Simulation summary

Crystal	Space group	Case	Functional	Remark	²⁷Al isotropic hyperfine coupling constant [MHz]	²⁷Al anisotropic hyperfine constant b (A∥ = a + 2b) [MHz]
wurtzite AlN	-	complex of germanium substituting for aluminum and zirconium substituting for aluminum, charge +1, spin 1/2, about Cs symmetry, nucleus: Al with 4 N at 1.85 to 1.90 Å, 3.2 Å from the atom with the most spin, mean of 2 alike	r2SCAN on HSE06 geometries	this charge is never the stable one; the isotropic part lacks core polarization	9.99	0.95
α-Al$_{2}$O$_{3}$	-	silver interstitial, charge +2, spin 1/2, about Ci symmetry, nucleus: Al with 6 O at 1.82 to 1.99 Å, 3.71 Å from the atom with the most spin, mean of 2 alike	r2SCAN on HSE06 geometries	the isotropic part lacks core polarization	2.16	0.92
β-Ga$_{2}$O$_{3}$	-	complex of aluminum substituting for gallium and beryllium substituting for gallium, charge 0, spin 1/2, on the Ga site with 4 O at a mean 1.84 Å and the Ga site with 6 O at a mean 2.00 Å, about C1 symmetry, nucleus: Al with 6 O at 1.88 to 2.00 Å, part of the defect, 4.68 Å from the atom with the most spin	DFT-HSE06	the isotropic part lacks core polarization	-0.03	0.19
alpha-quartz SiO2	P3221	Al on Si's site next to interstitial K, charge +1, spin 1/2, about C1 symmetry, nucleus: Al with 4 O at 1.68 to 1.79 Å, part of the defect, 1.79 Å from the atom with the most spin	DFT-HSE06	HSE06, which gave the structure, may spread the hole too far; the isotropic part lacks core polarization	-28.6	-0.48